Computed values

Compound	Symmetry	Case	Functional	Result
Mg3Pd6Ag2Au	C2/m	+0.8% biaxial strain in the (001) plane	r2SCAN	longest center-to-vertex distance in the Ag coordination polyhedron 2.949 Å; relative change in the (001) interplanar spacing -0.597 %
BeAg2GeTe3Se	P1	+3% biaxial strain in the (001) plane	HSE06	longest center-to-vertex distance in the Ag coordination polyhedron 2.879 Å; relative change in the (001) interplanar spacing -4.022 %
Ag4Al3	Immm, orthorhombic	-	r2SCAN	longest center-to-vertex distance in the Ag coordination polyhedron 2.976 Å
NiAgCu3	Imm2	-	r2SCAN	longest center-to-vertex distance in the Ag coordination polyhedron 2.873 Å